According to DD-PBE0 on HSE06 geometries, the (Zr_Al + S_N) complex in wurtzite AlN (space group P63mc) (charge 0, spin 1, about C3v symmetry, nucleus: S with 3 Al at 2.19 Å and 1 Zr at 2.43 Å, part of the defect, 2.43 Å from the atom with the most spin) (remark: the isotropic part lacks core polarization) has a ³³S Fermi contact hyperfine coupling of -11.1 MHz and a b(³³S) [A∥ = a + 2b] of -0.58 MHz.
At the HSE06 level, the (Va_O + S_O) complex in quartz (O2Si) (space group P3221) (charge -1, spin 1/2, about C1 symmetry, nucleus: S with 2 Si at 2.07 to 2.15 Å, part of the defect, 2.15 Å from the atom with the most spin) (remark: a lower, rearranged state exists; the isotropic part lacks core polarization) shows a ³³S Fermi contact hyperfine coupling of -3.42 MHz and a b(³³S) [A∥ = a + 2b] of 1.05 MHz.
At the r²SCAN on HSE06 geometries level, N on C's site next to S on C's site in 4H-SiC (space group P63mc) (4H polytype, charge 0, spin 1/2, on the hexagonal site of C and the quasi-cubic site of C, about Cs symmetry, nucleus: S with 4 Si at 2.15 to 2.46 Å, part of the defect, 2.33 Å from the atom with the most spin) (remark: probably depends on the cell's size; the isotropic part lacks core polarization) shows a ³³S Fermi contact hyperfine coupling of 33.1 MHz and a b(³³S) [A∥ = a + 2b] of 1.63 MHz.
According to DD-PBE0 on HSE06 geometries, the (Va_Ga + S_N) complex in wurtzite GaN (charge 0, spin 1, about C1 symmetry, nucleus: S with 3 Ga at 2.25 to 2.29 Å, part of the defect, 3.07 Å from the atom with the most spin) (remark: the isotropic part lacks core polarization) has a ³³S Fermi contact hyperfine coupling of 16.7 MHz and a b(³³S) [A∥ = a + 2b] of 2.34 MHz.